{"formula": "Q³ α-cristobalite SiO2(101) surface (4.9 SiOH nm⁻²)", "case": "band of the skeletal bend at CH bonded to two C and Ru (mixed with the antisymmetric Ru-C stretch of CH bonded to two C and Ru; one mode per cell) at the reacting site after the step O-H* + Ru(EtCp)(dmpd) → O-Ru(EtCp)* + Hdmpd (dmpd = 2,4-dimethylpentadienyl), 1.6 nm² per periodic cell", "xc": "r2SCAN+rVV10", "remark": "the product may have lower forms", "weight of the assigned motion in the band [%]": 51}
{"formula": "Si(111), with one H on each top Si atom", "case": "band of the skeletal bend at N bonded to two C and Hf (mixed with the skeletal bend at Hf bonded to three N and Si; 3 modes per cell) at the reacting site after the step Si-H* + Hf(NEtMe)4 → Si-Hf(NEtMe)3* + HNEtMe, 1.2 nm² cell", "xc": "r2SCAN+rVV10", "remark": "the product may have lower forms", "weight of the assigned motion in the band [%]": 46}
{"formula": "β-Si3N4(0001) with NH2 and NH coverages of 6.0 and 6.0 nm⁻²", "case": "band of the bend of NH bonded to two Si (mixed with the Si-N stretch of NH2 bonded to Hf and Si; the 3rd highest in wavenumber of 4 such; one mode per cell) at the reacting site before the step N-HfCl3* + NH3 → N-HfCl2(NH2)* + HCl (earlier: HfCl4 binds at N-H and loses Cl as HCl), 1.5 nm² per periodic cell", "xc": "r2SCAN+rVV10", "remark": "less sure, as it couples to atoms that were held", "weight of the assigned motion in the band [%]": 37}
{"formula": "hydroxylated (001) surface of monoclinic HfO2 with 7.6 bridging OH groups per nm²", "case": "band of the rock of CH3 bonded to Si (mixed with the antisymmetric Si-C stretch of CH3 bonded to Si; the 2nd highest in wavenumber of 3 such; 2 modes per cell) at the reacting site after the step O-H* + SiMe3(NMe2) → O-SiMe3* + HNMe2, 1.1 nm² per periodic cell", "xc": "r2SCAN+rVV10", "remark": "the product may have lower forms", "weight of the assigned motion in the band [%]": 62}